Computed values

r²SCAN+rVV10 gives N2O adsorbed on germanium (100)-(2×1) terminated with one H per dimer atom (adsorbed without dissociation, 0.78/nm²) a net charge of the adsorbed species by Bader partitioning of -0.04 e and a ΔE_vac on adsorption of 0.05 eV.
DFT-LDA predicts that Hf0.5Zr0.5O2:La (Pca2₁, 6.25% cation-site substitution, 1.56% of O sites vacant for charge balance) (ε_xx = ε_yy = -3% referred to the polar phase's (111) plane, this phase's own lowest-energy orientation, one SQS realization, Hf15Zr15La2O63) (remark: not checked against measurements) has a shortest lattice parameter of the pseudocubic cell of 4.997 Å, a middle pseudocubic lattice parameter of 5.036 Å and a largest pseudocubic lattice parameter of 5.157 Å.
HSE gives orthorhombic AuNaGe (space group Imm2) (structure optimized with r2SCAN, axes chosen so that c > b > a) a ⟨v_F⟩ of 9.43 ×10⁵ m/s.
rev-vdW-DF2//r²SCAN+rVV10 predicts that the reaction Si* + F* + HI(g) → SiI* + HF(g) at a top Si atom (originally bonded to 3 N and 1 F) on β-Si3N4(0001) at a coverage of 6.0 F nm⁻² plus 6.0 NH nm⁻² (A = 1.50 nm² per surface cell) (remark: not checked against measurements) has a ΔE_uptake of the ligand of 0.80 eV.
DD-PBE0 on HSE06 geometries predicts that a carbon dopant on an oxygen site in ferroelectric orthorhombic hafnium(IV) oxide (charge +1, spin 1/2, on the O site with 4 Hf at a mean 2.18 Å, about C1 symmetry, nucleus: Hf with 6 O at 2.02 to 2.35 Å and 1 C at 2.51 Å, 2.51 Å from the atom with the most spin) (remark: the electron may be partly the host's own) has a spin-up minus spin-down electron count in the atom's Voronoi cell of 0.038 electrons.
transition-state theory with Eckart tunneling on r²SCAN-D4//ωB97X-D3(BJ) predicts that the gas-phase oxidative addition of CH3CH2I to RhCl(PF3)2 to form Rh(C2H5)ClI(PF3)2 (remark: the same calculation in ωB97M-V missed its lab check on rates; may be far slower at low pressure; backside and radical paths weren't searched) has a decadic logarithm of the reaction rate constant in cm³ per molecule per second at 100 °C in the high-pressure limit of -13.6, a decadic logarithm of the reaction rate constant in cm³ per molecule per second at 200 °C in the high-pressure limit of -14.0, a decadic logarithm of the reaction rate constant in cm³ per molecule per second at 300 °C in the high-pressure limit of -14.2 and a decadic logarithm of the reaction rate constant in cm³ per molecule per second at 400 °C in the high-pressure limit of -14.4.
DD-PBE0 gives one N atom replacing one O atom in amorphous In-Ga-Zn oxide (In:Ga:Zn atomic ratio 1:4:1) (½N2 and ½O2 reservoirs, electron chemical potential at the CBM, O site with Ga/Zn/In bonds of 1.91/1.92/2.44 Å in the defect-free cell) (remark: a learned potential made the glass; not checked against measurements, and a related check on crystals missed; a single hole may be bound too weakly; one site in one model) a charged-state formation energy (q = 0) of 4.37 eV.
HSE06 on r²SCAN geometries gives the γ-line for a rigid shift of 1/3[2-1-10] on the (0001) plane of hexagonal carborundum (SiC) (space group P63mc) (4H stacking, slip between the widely spaced planes (shuffle set)) (remark: not checked against measurements) an unstable stacking fault energy γ_usf with relaxation only normal to the slip plane of 4357 mJ/m².
RPBE + harmonic transition-state theory on rescaled r²SCAN geometries and vibrations gives interstitial oxygen (O_i) diffusion in cubic hafnium(III) nitride (HfN) (space group Fm-3m) (O2 pressure of 1 bar, dilute limit assumed, compound phases excluded) (remark: not checked against measurements) a log₁₀ of the permeability Φ (atoms m⁻¹ s⁻¹) at 100 °C of -9.4, a log₁₀ of the permeability Φ (atoms m⁻¹ s⁻¹) at 400 °C of 2.8 and a log₁₀ of the permeability Φ (atoms m⁻¹ s⁻¹) at 800 °C of 8.6.
GGA-PBEsol predicts that tetragonal (P42/nmc) HfO2 with Al on 6.25% of the cation sites and Nb on 6.25% of the cation sites (stress-free, one quasi-random Hf28Al2Nb2O64 cell) (remark: the same calculation in r2SCAN+rVV10 missed its lab check; the tetragonal cell is distorted, and is tetragonal only on average; the cell is held, and may deform if free) has a mean static relative permittivity at constant strain of 24.9, an ε_min^S (static, smallest principal value) of 17.2, an intermediate principal clamped static permittivity ε^S of 27.2 and a largest eigenvalue of the static dielectric tensor at fixed strain of 30.2.
harmonic transition-state theory on r²SCAN+rVV10//rev-vdW-DF2 predicts that the reaction Ru(tmm)* → Ru(CH2C(CH)CH2)* + H* on Ru(0001) (tmm: trimethylenemethane) (remark: the same calculation in rev-vdW-DF2 missed its lab check on barriers) has a log10(k_1/s⁻¹), forward step, T = 200 °C of 8.7, a log10(k_1/s⁻¹), forward step, T = 300 °C of 9.4, a log10(k_1/s⁻¹), forward step, T = 400 °C of 10.0 and a log10 of the reverse reaction rate per site in s⁻¹ at unit coverages and 300 °C of 5.9.
transition-state theory on optB88-vdW//r²SCAN+rVV10 gives the reaction [C2H5S]* + MoO2Cl2 → Cl* + [C2H5S]MoO2Cl* at a full inhibitor layer of ethanethiol (bound by EtSH → C2H5S* + ½ H2; 5.9 per nm²) on bare Mo(110) surface (10 Pa gas pressure, 1.54 nm² cell) (remark: not checked against measurements; from a constrained structure, not a true saddle; its electronic state is in doubt; the adsorbed precursor is ionized, so this holds only at about one per cell; the top may be a constrained point on the way into the layer; with estimated vibrations) a log10 of the forward rate constant from the adsorbed state (s⁻¹) at 400 °C of 1.6.